First-principles data

ordered Zn0.75Cd0.25O (Pmmm) | DFT-LDA | formation energy -1.7 eV/atom
KRb2Cu3P2 (R-3m) | DFT (PBEsol) | formation energy -0.3 eV/atom
Mg2ZnO3 (magnesium zinc oxide) (P4_2/mmc) | hybrid DFT (HSE06) | formation energy -2.3 eV/atom
Nb3Sb (Pm-3n) | MS1 | formation energy -0.4 eV/atom
Pd2AgZn6 intermetallic (P-62m) | r2SCAN+SOC | formation energy -0.2 eV/atom
Sr5Ca3N4Se (Cm) | WC (remark: doubtful: it includes the strain energy of another functional's geometry) | formation energy -1.1 eV/atom
ordered CdSe0.75Te0.25 (R-3m) | r2SCAN+rVV10 | formation energy -0.6 eV/atom
YAg2Al (P63/mmc) | DFT (r2SCAN) | formation energy -0.3 eV/atom
HfZr2SnC4 (hafnium zirconium tin carbide) (P3m1) | DFT (r2SCAN) | formation energy -0.2 eV/atom
MnPtAg (I4mm) | OFR2 | formation energy -0.1 eV/atom
Ga2S3 (Cm) | optB88-vdW (remark: doubtful: it includes the strain energy of another functional's geometry) | formation energy -0.8 eV/atom [experiment: Ga2S3 (Cc): formation enthalpy -122.8 kcal/mol (298 K)]
zeta′-Au5Sn | MACE-MPA-0 (machine-learned potential) | formation energy 0.0 eV/atom [experiment: formation enthalpy -34.8 kJ/mol (ζ′, hcp)]
Ba3TiS4O (R3m) | DFT (PBEsol) | formation energy -2.1 eV/atom
CuPSe (Pmn21) | MACE-MPA-0 (machine-learned potential) | formation energy 0.0 eV/atom
Zr3PtNi2Zn3 intermetallic (P-62m) | DFT-LDA | formation energy -0.6 eV/atom
MnPd2Pb intermetallic (Fm-3m) | DFT (r2SCAN) | formation energy -0.3 eV/atom
TiSTe (P-6m2) | DFT (PBEsol) (remark: doubtful: it includes the strain energy of another functional's geometry) | formation energy -0.9 eV/atom
TaMn2S6 (tantalum manganese sulfide) (C2/m) | rVV10 | formation energy -0.9 eV/atom
GaAl4P2N3 (C2) | r2SCAN+D3(BJ) (remark: doubtful: it includes the strain energy of another functional's geometry) | formation energy -1.0 eV/atom
CuPt2NiAl4 intermetallic (Cmmm) | PET-OMat-S (machine-learned potential) (remark: doubtful: it relaxed to a cell whose proportions differ from the given one's by over 8%) | formation energy -0.7 eV/atom
CsAlO2 (caesium aluminate) (I4_1/amd) | MACE-MPA-0 (machine-learned potential) | formation energy -2.7 eV/atom
SrSnSe2 (Cm) | PET-MAD-S 1.6 (machine-learned potential) | formation energy -1.4 eV/atom
ordered InAs0.6Sb0.4 (R3m) | PET-MAD-S 1.6+D3(BJ) (machine-learned potential) | formation energy -0.3 eV/atom
PtZnSi4N4 (P42/mcm) | DFT (PBEsol) | formation energy 0.7 eV/atom